DFT results

Calculations on orthorhombic WRu2Ir [No. 40] with GGA-PBEsol yield a Debye characteristic temperature from elastic data of 483.5 K.